Simulation summary

[HSE06] AcHgO6I in P312: calculated maximum gap around the Fermi energy = 3.099 eV, calculated E_LUMO − E_HOMO = 3.099 eV
[HSEsol] tetragonal La2PdO2 in I4/mmm: calculated minimum vertical band gap = 0.547 eV
[r2SCAN] Au5In2 in C2/c, (001) surface, 11.3 Å film: work function Φ = 4.4 eV
[r2SCAN] rhombohedral CdZn4S2Se3 in R3m: calculated E_gap = 1.8 eV
[r2SCAN] tetragonal Rh5Ni4 in I4/mmm, (101) surface plane, film thickness 13.2 Å: work function Φ = 4.7 eV
[HSE06] Rb2TiF5 in Immm, (010) surface, 6.3 Å film: largest atomic spin magnetic moment = 0.764 μ_B
[HSE06] monoclinic aluminium niobate in C2/c, neutral H interstitial defect, 24-atom supercell, referenced to the pure elements (remark: doubtful: it includes the strain energy of another functional's geometry): ΔEf = 0.7 eV
[HSE06] monoclinic Ba3Cu6Si2Ge in C2/m: volume = 22 Å³ per atom